Simulation summary

In$_2$GeTe (No. 122) was studied in PBEsol, where its calculated gap between filled and empty levels equals 0.000 eV.

Within HISS, a (101)-cut slab of Ta$_3$WMn$_2$ (about 12 Å thick ({310} on the underlying cubic axes), with Co for the outermost Mn) (remark: doubtful: a missing or small moment may come from starting with too little spin, or none) is found to have a work function of 4.12 eV.

Mg$_3$Y$_2$Co$_2$(1 0 0) (No. 65) (5.6 Å film) was studied in HISS (remark: doubtful: it includes the strain energy of another functional's geometry), where its surface energy equals 1.22 J/m2.

A neutral O vacancy (next to 2 Fe) in LiSr$_4$Fe$_3$O$_{12}$ (No. 229) (40-atom cell) was studied in r²SCAN (remark: doubtful), where its net spin moment of the cell equals 20.8 μB.

The (100) surface of MgHg2Zn2Te5 (I-4m2) (8.9 Å film) was studied in HSE06, where its surface energy equals 0.21 J/m2.

Ba$_4$CaTe$_5$(11$\bar{2}$0) (No. 166) (9.6 Å film) was studied in HSE06, where its electron affinity equals 2.23 eV.

Within HSE06, Nb$_2$W$_2$Mo$_3$(0 0 1) (No. 12) (14.1 Å film) is found to have a work function of 3.81 eV.

A neutral Co interstitial in SrRhCoO6 (P312) (27-atom cell) was studied in r²SCAN, where its largest shift of a host atom equals 0.270 Å.

Sn3GeSi2 (Cm) was studied in PBEsol (remark: without LO-TO splitting), where its highest zone-center phonon frequency equals 369 cm-1.

Within r²SCAN+D3(BJ), substitutional Cd on the In site in InGa$_7$Se$_6$S$_2$ (No. 156) (1 in 4) is found to have a calculated widest gap near the Fermi level of 1.085 eV and a calculated gap between filled and empty levels of 0.000 eV.

Substitutional As on the Ge site in BaMnGa$_2$Ge (No. 10) (1 in 6) was studied in PBEsol, where its density of states within about 0.4 eV of the Fermi level equals 0.403 states/eV per atom.

Within HSE06, La$_2$FeCoCGe$_2$(0 1 0) (No. 8) (8.0 Å film) is found to have a calculated band gap of 0.00 eV.

Nb$_4$V$_2$C$_3$(10$\bar{1}$0) (No. 157) (18.2 Å film) was studied in r²SCAN, where its calculated band gap equals 0.00 eV.

Substitutional Ca on the Sn site in RuSn$_2$ (No. 140) (1 in 16) was studied in HSE06 (remark: doubtful: it includes the strain energy of another functional's geometry), where its substitution energy equals -0.35 eV.

Lu substituting for Y (next to 2 Al, 10 Y and 1 Zn) in Y8ZnAl2 (P-1) (1 in 24) was studied in r²SCAN, where its substitution energy equals 0.10 eV.

A two-dimensional (2D) nanosheet of PtPdTe$_3$Se (No. 156) (1 layer) was studied in r²SCAN+D3(BJ) (remark: doubtful), where its density of states within about 0.2 eV of the Fermi level equals 0.599 states/eV per atom.

Cd$_5$S$_2$Se$_3$(1 0 0) (No. 5) (14.2 Å film) was studied in HSE06, where its mean distance to the nearest neighbour equals 2.505 Å, its distance between the film's outermost nuclei equals 13.90 Å and its shortest distance between two atoms equals 2.335 Å.

Se substituting for Si in Zn2SiO4 (I-42d) (1 in 6) was studied in r²SCAN+D4+SOC, where its calculated widest gap near the Fermi level equals 1.989 eV and its calculated gap between filled and empty levels equals 1.989 eV. Measurements on undoped Zn2SiO4 (willemite, R-3) find a band gap of 5.4 eV.

BeCdHg$_2$Te$_4$ (No. 82) was studied in r²SCAN, where its formation energy equals -0.34 eV/atom.

MnCoPtAl(1 1 0) (No. 216) (8.4 Å film) was studied in r²SCAN, where its surface energy equals 2.05 J/m2.

Within PBEsol, Sc$_2$Au$_3$In(10$\bar{1}$0) (No. 164) (8.2 Å film) is found to have a work function of 4.00 eV.

Within HSEsol, a sheet of WMoS4 (Cmm2) (2 layers) is found to have an ionization energy of 5.89 eV.

A neutral Ag vacancy in CaLaAgSe$_3$ (No. 11) (24-atom cell, from the pure elements) was studied in optB88-vdW, where its formation energy equals 0.77 eV.

Within r²SCAN+rVV10, V substituting for Ni in CuAl2-type Ta2Ni (I4/mcm) (1 in 8) is found to have a density of states within about 0.4 eV of the Fermi level of 0.866 states/eV per atom.

Within PBEsol, Na5AuBr3Cl (Cm) is found to have a formation energy of -1.35 eV/atom.

The (100) surface of Rb4IrO4 (I4/m) (4.1 Å film) was studied in HISS (remark: not the ground state), where its ionization energy equals 2.83 eV.

Within HISS+SOC, Hg$_2$Zn$_3$S$_5$(1 0 0) (No. 44) (3.9 Å film) (remark: doubtful: it includes the strain energy of another functional's geometry) is found to have a surface energy of 0.29 J/m2.

Within r²SCAN+rVV10, substitutional Y on the vanadium site (5-fold site) in V$_2$O$_5$ (No. 2) (1 in 8) is found to have a net spin moment of the cell of 0.000 μB and a largest spin moment on one atom of 0.304 μB.

A neutral Ti vacancy (site 1 of 2) in Ti3NbRu4 (P4/mmm) (32-atom cell) was studied in r²SCAN (remark: doubtful), where its density of states within about 0.4 eV of the Fermi level equals 0.348 states/eV per atom.

Within HSE06, hexagonal VSi$_2$(11$\bar{2}$0) (5.3 Å film) is found to have a calculated band gap of 0.00 eV. Experimentally, bulk VSi2 (P6222) has a band gap of 0 eV (a metal, no gap).

Within HISS, Sc$_2$RuZn$_2$(1 1 0) (No. 139) (6.8 Å film) (remark: doubtful) is found to have a density of states within about 0.2 eV of the Fermi level of 0.343 states/eV per atom.

Substitutional Ge on the Si site (5-fold site) in LaFeSi$_2$ (No. 63) (1 in 16) was studied in HSE06 (remark: doubtful: it includes the strain energy of another functional's geometry), where its substitution energy equals 0.52 eV.